Crystal, Space group, System, Functional, Remark, Result
clean Si(001)-2x1, -, "reaction AsH3(g) → AsH2* + H* (dissociative adsorption; AsH2 goes to the Si atom and H to the Sb atom) at the two atoms of one dimer (bare Si and bare Sb), A = 2.36 nm² per surface cell", transition-state theory on RPBE//r²SCAN+rVV10, r2SCAN+rVV10 missed its lab check on barriers; a barrierless path may exist; a lower path may exist; the adsorbed state is at another site, "log10 of the rate constant of crossing the barrier in s⁻¹ (from the adsorbed state, 400 °C) 5.6; log10 of the rate constant of crossing the barrier in s⁻¹ (from the adsorbed state, 600 °C) 7.4; log10 of the rate constant of crossing the barrier in s⁻¹ (from the adsorbed state, 800 °C) 8.5"
hexagonal B₂Ru₃Y, P6/mmm, relaxed using the r2SCAN functional, r²SCAN + spin-orbit coupling, -, ballistic conductance per area (across the (0001) plane) 0.751 ×10¹⁵ S/m²; ballistic conductance per area (across the (10-10) plane) 0.572 ×10¹⁵ S/m²; ballistic conductance per area (across the (11-20) plane) 0.572 ×10¹⁵ S/m²; ballistic conductance per area (across the (10-11) plane) 0.716 ×10¹⁵ S/m²
amorphous indium gallium oxide with an atomic In:Ga ratio of 3:1, -, "O atom (neighbours Ga at 1.80 Å (which has 4 O), Ga at 1.90 Å (5 O), In at 2.04 Å (5 O); 3.96 Å from the defect) at interstitial H (charge -1; as H on metal; nearest metals Ga at 1.7 Å, In at 1.7 Å, Ga at 2.6 Å, In at 2.9 Å and In at 3.4 Å)", HSE06 ΔSCF on r²SCAN geometries, "not checked against measurements; a learned potential made the glass; usually not the lowest form at this charge; includes a lasting rearrangement of the glass; without the cell's charged background, about 0.2 eV higher per unit of positive charge", core-level O 1s binding-energy shift (relative to its element's mean in the defect-free film) 0.03 eV
the reaction CHNH2* → NH2* + CH* on Al-terminated θ-CuAl2(001), -, -, rev-vdW-DF2, this method missed its lab check, activation barrier from the adsorbed reactant 1.05 eV
gas-phase dissociative ionization e⁻ + Ag(MeCp) → Ag + MeCp⁺ + 2 e⁻, -, -, r²SCAN-D4//ωB97X-D3(BJ), not checked against measurements; a ground state's spin is unsure, thermochemical threshold energy at 0 K 9.22 eV
amorphous indium gallium zinc oxide with an atomic ratio of In:Ga:Zn = 2:1:1, -, "O atom (bonded to 3 In and 1 Zn; 2.99 Å from the defect) at interstitial H (charge -1; as H on metal; nearest metals Ga at 1.8 Å, In at 2.1 Å, Zn at 2.6 Å, Zn at 2.7 Å and In at 3.0 Å)", r2SCAN meta-GGA, "not checked against measurements; a learned potential made the glass; usually not the lowest form at this charge; without the cell's charged background, about 0.2 eV higher per unit of positive charge; with the core hole its sign may differ", initial-state O 1s binding-energy shift (relative to its element's mean in the defect-free film) 0.43 eV; initial-state O 1s binding-energy shift (relative to the same atom without the defect) -0.08 eV
amorphous indium gallium zinc oxide with an atomic ratio of In:Ga:Zn = 3:1:1, -, "O atom (bonded to 2 Ga and 1 Zn; 2.61 Å from the defect) at interstitial H (charge -1; as a hydroxyl; nearest metals Zn at 2.3 Å, Zn at 2.4 Å, Ga at 2.5 Å, Ga at 2.6 Å and In at 2.6 Å)", r2SCAN meta-GGA, "such values missed their lab check; a learned potential made the glass; it may ionize in a larger cell; metals trap two of the electrons, and in HSE06 such forms are almost never as stable as charge +1", quadrupole coupling C_Q of ¹⁷O 4.86 MHz; field-gradient asymmetry η 0.73
gaseous Hf(NMe2)2(OEt), -, name: bis(dimethylamido)(ethoxo)hafnium, ωB97M-V//ωB97X-D3(BJ), -, Hf 5d share of the orbital emptied by vertical ionization 58 %; Hf 6s share of the orbital emptied by vertical ionization 36 %; root-mean-square radius of the orbital emptied by vertical ionization 1.8 Å
"B(OH)₂-OSi(OH)₃ + H₃O⁺ acid hydrolysis reaction in water (B-O cleavage, borosilicate glass cluster model)", -, "explicit solvation by 3 further H2O, 1 mol dm⁻³ etchant, by an associative mechanism", ωB97M-V/SMD//B3LYP-D4, "this method missed its lab check; in ωB97M-V/SMD it lies below a neighboring minimum, so is no barrier from that side; probably too high, as the hydronium must stay beside the bond", "Gibbs energy of the second transition state relative to the separated reactants (H transfer, 25 °C) 61.5 kJ/mol"
"amorphous MoO₃, OH coverage 4.1 nm⁻² (native MoOx model)", -, "reaction O-H* + HfCp2Cl2 → O-Hf(C5H5)Cl2* + CpH (HfCp2Cl2 = dichlorobis(cyclopentadienyl)hafnium), A = 1.46 nm² per cell", rev-vdW-DF2//r²SCAN+rVV10, "r2SCAN+rVV10 missed its lab check on barriers; from a constrained structure, not a true saddle; one patch of a glass that a learned potential made", activation barrier (from the adsorbed state) 1.01 eV; transition-state energy (relative to the separated reactants) 0.15 eV
"TiN(111), with a full layer of O in the places of the next N, after adsorbing 19.4 F per nm²", -, surface area of 0.93 nm² per cell, r²SCAN+rVV10, "a rebuilt layer, which a real surface needn't reach", mean Bader charge (added F bonded to 2 Ti) -0.69 e; mean F-Ti bond length (added F bonded to 2 Ti) 1.994 Å
shorted metal-insulator-metal capacitor with RuAl(110) electrodes and a wurtzite AlN(0001) dielectric, -, "8 cation layers thick, CsCl-type RuAl strained to match the film, abrupt interfaces, single domain", r²SCAN+rVV10, not checked against measurements, mean out-of-plane polar cation-anion offset in the bulk 0.59 Å
PtO adsorbed on Pt(111), -, -, optB88-vdW//rev-vdW-DF2, the same calculation in rev-vdW-DF2 missed its lab check on binding energies, harmonic free energy of adsorption at 10 Pa (200 °C) -2.71 eV; harmonic free energy of adsorption at 10 Pa (300 °C) -2.46 eV; harmonic free energy of adsorption at 10 Pa (400 °C) -2.20 eV
oxygen vacancy in amorphous In–Zn–O (In:Zn = 5:1), -, "N = 174 atoms, sample 1", HISS, a learned potential made the glass; not checked against measurements, long-range migration barrier from the deepest site (charge +2) 1.05 eV
amorphous InGaZnO₄ cooled from the melt at 3 K/ps, -, "O atom (neighbours Ga at 1.86 Å (which has 4 O), Zn at 2.02 Å (4 O), Zn at 2.08 Å (4 O), Zn at 2.17 Å (4 O); 2.56 Å from the defect) at an O vacancy (charge +2; the missing O was bonded to 1 In and 2 Ga; nearest metals Ga at 2.4 Å, Zn at 2.7 Å, Ga at 2.7 Å, In at 2.8 Å and Zn at 2.8 Å), broadening of 1 eV, energy axis shifted so the ZnO peak matches experiment", LAK with a full core hole on r²SCAN geometries, not checked against measurements; a learned potential made the glass, peak cross-section of the O K-edge absorption (1st of 3 peaks) 1.21 Mb; peak cross-section of the O K-edge absorption (2nd of 3 peaks) 0.39 Mb; peak cross-section of the O K-edge absorption (3rd of 3 peaks) 0.42 Mb
gaseous RuBr2, -, -, PBE0-D3(BJ), spin-orbit coupling is treated only roughly, energy of the broken-symmetry triplet relative to the quintet 77.8 kJ/mol
hexagonal gallium(III) nitride, P6₃mc, "Fe substituting for Ga at a c-type threading screw dislocation (TSD), screw dislocation, b = [0001], line parallel to b, lowest-energy core configuration found, 1 defect per 10.4 Å of dislocation length", HSE06 on r²SCAN geometries, the same calculation in r2SCAN missed its lab check in Si, "binding energy to the dislocation (positive if they attract, Fermi level 1.36 eV above the valence band) 1.30 eV; binding energy to the dislocation (positive if they attract, Fermi level 3.07 eV above the valence band) 1.30 eV"
"NiCp2 adsorbed on hydroxylated α-Al2O3(0001), with 15.3 bridging OH per nm²", -, "non-dissociative adsorption, θ = 0.73 nm⁻²", HSE06-D3//r²SCAN+rVV10, not checked against measurements, adsorption energy (negative if bound) -0.83 eV
amorphous indium gallium zinc oxide with an atomic ratio of In:Ga:Zn = 3:1:2, -, "O atom (bonded to 1 In and 3 Zn; 3.39 Å from the defect) at an O vacancy holding one H (charge +1; as H on metal; the missing O was bonded to 1 In, 1 Ga and 2 Zn; nearest metals Zn at 2.0 Å, Zn at 2.0 Å, In at 2.5 Å, Ga at 2.9 Å and Ga at 3.2 Å)", r2SCAN meta-GGA, such values missed their lab check; a learned potential made the glass, quadrupole coupling C_Q of ¹⁷O 2.21 MHz; field-gradient asymmetry η 0.65
bare TiO₂ rutile (110) surface, -, surface O atom (bonded to 2 Ti; level with the surface's top heavy atom; one of 6 alike), r²SCAN on r²SCAN+rVV10 geometries, -, "Bader charge of O (ground state) -1.02 e; Bader charge of O (with the core hole, counting its charge) -0.67 e"
fcc iridium, -, substitutional Li (LiIr), DFT (PBEsol), this method missed its lab check, change in formation energy at a hydrostatic volume change of -1.5% -103 meV; change in formation energy at a hydrostatic volume change of +1.5% 86 meV; change in formation energy at -2% biaxial strain in the (111) plane -258 meV; change in formation energy at +2% biaxial strain in the (111) plane 126 meV; change in formation energy at -1% strain under uniaxial stress along [100] -33 meV; change in formation energy at +1% strain under uniaxial stress along [100] 22 meV
orthorhombic disilicon dinitride oxide, Cmc2₁, "F–vacancy defect pair (FO–VSi), charge -3, atom: Si with 1 F at 1.58 Å and 3 N at 1.72 to 1.73 Å, 1.6 Å from the defect", PBEsol ΔSCF on r²SCAN geometries, such values missed their lab check; the frozen core may make Si's shifts 10 to 20% too large, core-level Si 2p binding-energy shift (relative to the perfect crystal) -1.21 eV
gas-phase reaction CH2F2 → CHF + HF, -, -, ωB97M-V//PBE0-D3(BJ), this method missed its lab check on main-group barriers; the saddle lies below the separated products, activation enthalpy at 298 K (one step) 324.3 kJ/mol
O vacancy with added 2 H near the interface of HfO2/SiO2 on Si0.75Ge0.25(001) strained to Si, -, "interface 1: top Si₀.₇₅Ge₀.₂₅(001) face/a-SiO₂, site 0.1 Å into the SiO₂", HSE06 hybrid DFT, one site in one model; not checked against measurements, binding energy (positive if bound) relative to 2 separate atoms of interstitial H 6.6 Å into the Si0.75Ge0.25 (Fermi level at the VBM of Si0.75Ge0.25) 2.25 eV; binding energy (positive if bound) relative to 2 separate atoms of interstitial H 6.6 Å into the Si0.75Ge0.25 (Fermi level at mid-gap of Si0.75Ge0.25) 3.16 eV; binding energy (positive if bound) relative to 2 separate atoms of interstitial H 6.6 Å into the Si0.75Ge0.25 (Fermi level at the CBM of Si0.75Ge0.25) 2.42 eV